r2SCAN+rVV10 with HSE06 band edges gives YCrO3(001) on LaCrO3(100) a VBO (YCrO3 − LaCrO3) of 0.409 eV and a CBO (YCrO3 − LaCrO3) of 0.435 eV.

r2SCAN+rVV10 with HSE06 band edges predicts that ZnSe(110) on LaGaO3(001), lattice match 2 has a VBO (ZnSe − LaGaO3) of 2.47 eV and a CBO (ZnSe − LaGaO3) of -0.695 eV.

r2SCAN+rVV10 with HSE06 band edges predicts that SnS2(0001) on NaBr(100) has a VBO (SnS2 − NaBr) of -0.484 eV and a CBO (SnS2 − NaBr) of -3.54 eV.

r2SCAN+rVV10 with HSE06 band edges predicts that NaBr(110) on BaSiO3(001) has a VBO (NaBr − BaSiO3) of 0.427 eV and a CBO (NaBr − BaSiO3) of -0.696 eV.

r2SCAN+rVV10 with HSE06 band edges gives NaCl(100) on Rb2Se3(010) a VBO (NaCl − Rb2Se3) of -3.11 eV and a CBO (NaCl − Rb2Se3) of 2.03 eV.

r2SCAN+rVV10 with HSE06 band edges predicts that Rb2SnCl6(111) on Cs2PtCl6(111) has a VBO (Rb2SnCl6 − Cs2PtCl6) of -0.224 eV and a CBO (Rb2SnCl6 − Cs2PtCl6) of 0.396 eV.

r2SCAN+rVV10 with HSE06 band edges gives ZnSe(111)B on Ag3PSe4(010), lattice match 2 a VBO (ZnSe − Ag3PSe4) of 0.276 eV and a CBO (ZnSe − Ag3PSe4) of 1.29 eV.

r2SCAN+rVV10 with HSE06 band edges predicts that NaCl(100) on Mg3NF3(100) has a VBO (NaCl − Mg3NF3) of -1.68 eV and a CBO (NaCl − Mg3NF3) of -0.479 eV.

r2SCAN+rVV10 with HSE06 band edges gives KMgF3(100) on Ba2OTe(001) a VBO (KMgF3 − Ba2OTe) of -5.12 eV and a CBO (KMgF3 − Ba2OTe) of 2.27 eV.

r2SCAN+rVV10 with HSE06 band edges predicts that GaP(100) on cubic ZnS(100), lattice match 2 has a VBO (GaP − ZnS) of 0.727 eV and a CBO (GaP − ZnS) of -0.464 eV. Experiment gives the interface of ZnS with GaP a valence band offset of 0.83 eV (GaP's edge is the higher).

r2SCAN+rVV10 with HSE06 band edges predicts that SrCl2(111) on WS2(0001) has a VBO (SrCl2 − WS2) of -2.72 eV and a CBO (SrCl2 − WS2) of 2.43 eV.

r2SCAN+rVV10 with HSE06 band edges gives CaO(100) on Bi2TeO6(010) a VBO (CaO − Bi2TeO6) of -0.0519 eV and a CBO (CaO − Bi2TeO6) of 2.29 eV.

r2SCAN+rVV10 with HSE06 band edges predicts that BaS3(001) on monoclinic HfZrO4(001) [ferroelectric hafnia (100)] has a VBO (BaS3 − HfZrO4) of 1.85 eV and a CBO (BaS3 − HfZrO4) of -1.42 eV.

r2SCAN+rVV10 with HSE06 band edges predicts that BaZrO3(100) on Co3O4(100) has a VBO (BaZrO3 − Co3O4) of 0.786 eV and a CBO (BaZrO3 − Co3O4) of 2.26 eV.

r2SCAN+rVV10 with HSE06 band edges predicts that CuInTe2(110) on ZnTe(110) has a VBO (CuInTe2 − ZnTe) of 0.390 eV and a CBO (CuInTe2 − ZnTe) of -0.813 eV.

r2SCAN+rVV10 with HSE06 band edges gives RbBr(110) on K3P(0001), lattice match 2 a VBO (RbBr − K3P) of -4.35 eV and a CBO (RbBr − K3P) of 0.134 eV.

r2SCAN+rVV10 with HSE06 band edges predicts that P42/mnm SnO2(101) on P63/mmc MoS2(0001) has a VBO (SnO2 − MoS2) of -2.50 eV and a CBO (SnO2 − MoS2) of -1.09 eV.

r2SCAN+rVV10 with HSE06 band edges gives Fm-3m NaF(100) on C2/m MgV2O6(001), fit 2 a VBO (NaF − MgV2O6) of -1.54 eV and a CBO (NaF − MgV2O6) of 3.31 eV.

r2SCAN+rVV10 with HSE06 band edges predicts that MgF2(100) on AlNbO4(20-1) has a VBO (MgF2 − AlNbO4) of -4.02 eV and a CBO (MgF2 − AlNbO4) of 0.497 eV.

r2SCAN+rVV10 with HSE06 band edges gives KCl(110) on RbLaO2(0001), lattice match 3 a VBO (KCl − RbLaO2) of -4.51 eV and a CBO (KCl − RbLaO2) of -2.66 eV.

r2SCAN+rVV10 with HSE06 band edges gives triclinic HfZrO4(001) [baddeleyite (001)] on cubic C(100) a VBO (HfZrO4 − C) of -3.19 eV and a CBO (HfZrO4 − C) of -3.13 eV.

r2SCAN+rVV10 with HSE06 band edges predicts that MgI2(0001) on SrMg2Bi2(0001) has a VBO (MgI2 − SrMg2Bi2) of -3.60 eV and a CBO (MgI2 − SrMg2Bi2) of -0.0308 eV.

r2SCAN+rVV10 with HSE06 band edges gives LiBr(100) on hexagonal GaN(11-20) a VBO (LiBr − GaN) of -1.31 eV and a CBO (LiBr − GaN) of 1.62 eV.

r2SCAN+rVV10 with HSE06 band edges gives BeO(11-20) on K3P(0001) a VBO (BeO − K3P) of -6.15 eV and a CBO (BeO − K3P) of 2.58 eV.